crystal	space group	system	method	remark	result
Mn2Co2Ni5	C2/m	-	r2SCAN	-	power reflection coefficient at 589 nm 60.41 %; real part of the complex refractive index at 589 nm 3.035; real part of the complex refractive index at 193 nm 0.955; extinction coefficient at 193 nm 1.941
CaAl2SiO6	Cc	Cd substituting for Al (4-fold site), 1 in 8	r2SCAN	-	substitutional energy 8.50 eV
In<sub>4</sub>GaAs<sub>4</sub>Sb(010) slab	#8	slab thickness = 8.6 Å	LDA	-	ionization potential 4.96 eV
Cs<sub>4</sub>IrS<sub>3</sub>O	#1	-	r2SCAN	not the ground state	net magnetization 0.33 Bohr magnetons per atom
Ti-Rh-Pt compound Ti<sub>5</sub>Rh<sub>4</sub>Pt	#123	(101) surface, slab thickness = 8.6 Å	r2SCAN	-	workfunction 3.81 eV
PtSbSe	#156	molybdenum dopant on an antimony site, 1-in-9 replacement	TM	doubtful: it includes the strain energy of another functional's geometry	substitutional energy 1.25 eV
Ti-Al-Pb compound Ti<sub>5</sub>AlPb<sub>2</sub>	#140	(101) surface, slab thickness = 11.6 Å	WC	doubtful: it includes the strain energy of another functional's geometry	surface energy γ 1.74 J/m²
Cs<sub>2</sub>PoCl<sub>2</sub>Br<sub>4</sub>(101) slab	#139	slab thickness = 18.8 Å	r2SCAN	-	surface energy γ 0.07 J/m²
Ga<sub>3</sub>Al<sub>3</sub>PAs<sub>5</sub>	#25	neutral phosphorus-on-aluminum antisite defect (site 1 of 2), 24-atom supercell, referenced to the pure elements	PET-OMat-S (machine-learned potential)	-	defect formation enthalpy ΔH<sub>f</sub> 2.58 eV
Ga<sub>16</sub>As<sub>11</sub>SeSb<sub>4</sub>	#1	-	r2SCAN	-	a 10.06 angstrom; unit-cell parameter b 10.06 angstrom; cell parameter along the c axis 10.07 angstrom
In<sub>2</sub>GaAlNP<sub>3</sub>	#8	-	SOGGA	doubtful: it includes the strain energy of another functional's geometry	mixing enthalpy with respect to R3m Ga<sub>3</sub>AlNP<sub>3</sub> and R3m In<sub>3</sub>AlNP<sub>3</sub> -45.34 meV atom⁻¹
KAuCl2	P63/mmc	-	PET-OMAD-S (machine-learned potential)	without LO-TO splitting	maximum zone-center phonon frequency (no LO-TO splitting) 358 cm-1